formula  system  method  remark  result
aqueous Si-O scission with HF2⁻ as the etching species (Si(OH)3-OSiH3 cluster for SiO2)  6 extra explicit H2O, [etchant] = 1 M, associative pathway  PBE0-D3(BJ)/SMD//B3LYP-D4  this method missed its lab check  free energy of activation ΔG_act (25 °C, max. rise from reactants or any prior minimum) 54.6 kJ mol⁻¹; per-bond log10 TST rate (rate in s⁻¹) for 1 M etchant at T = 25 °C 3.2
the aqueous oxidation of the Ge-H bond of GeH(SiH3)2-H (a cluster model of SiGe) by ClO⁻  3 further explicit waters, etchant at 1 mol/L, one-step oxidation  PBE0-D3(BJ)/SMD//B3LYP-D4  this method missed its lab check; B3LYP-D4 and ωB97M-V disagree, so the saddle may be misplaced; only the oxidant's O transfer was searched, and its Cl transfer may be much faster; ωB97M-V's barriers for Ge and SiGe are far above those from measured etch rates  free energy of activation ΔG_act (25 °C, max. rise from reactants or any prior minimum) 102.0 kJ mol⁻¹; per-bond log10 TST rate (rate in s⁻¹) for 1 M etchant at T = 25 °C -5.1
reaction in water of the HF2⁻ anion with the silicon nitride model compound SiF3-N(SiH3)2 to break the Si–N bond  2 extra explicit H2O, [etchant] = 1 M, associative pathway  LC-ωPBE-D3(BJ)/SMD//B3LYP-D4  this method missed its lab check; ωB97M-V's Si-N barriers are far below those from measured etch rates  free energy of activation ΔG_act (25 °C, max. rise from reactants or any prior minimum) 38.4 kJ mol⁻¹; per-bond log10 TST rate (rate in s⁻¹) for 1 M etchant at T = 25 °C 6.1
the aqueous cleavage of the Si-N bond of Si(NH2)3-NHBH2 (a cluster model of SiBN) by water (helped by H3PO4)  3 further explicit waters, etchant at 1 mol/L, associative path  r²SCAN-D4/SMD//B3LYP-D4  this method missed its lab check; probably overstates the barrier, as another protonated group would leave first; ωB97M-V's Si-N barriers are far below those from measured etch rates  activation free energy at 25 °C (largest rise from the reactants or any earlier minimum, on or off the pathway) 94.3 kJ mol⁻¹; per-bond log10 TST rate (rate in s⁻¹) for 1 M etchant at T = 25 °C -3.7